Q: What does DFT (r2SCAN) give for hexagonal C3 Ga1 Ti2 Zr2 [P6<sub>3</sub>/mmc]?
A: The states at the Fermi level per eV per atom of its element (Zr 4d) is 0.19, the states at the Fermi level per eV per atom of its element (Ti 3d) is 0.42, the states at the Fermi level per eV per atom of its element (Ga 4s) is 0.022, the states at the Fermi level per eV per atom of its element (Ga 4p) is 0.17 and the states at the Fermi level per eV per atom of its element (C 2p) is 0.034.

Q: What does DFT (r2SCAN) give for La2FeSn4 [Amm2]?
A: The states at the Fermi level per eV per atom of its element (La 5d) is 0.47, the states at the Fermi level per eV per atom of its element (La 4f) is 0.076, the states at the Fermi level per eV per atom of its element (Fe 3d) is 0.91, the states at the Fermi level per eV per atom of its element (Sn 5s) is 0.028 and the states at the Fermi level per eV per atom of its element (Sn 5p) is 0.22.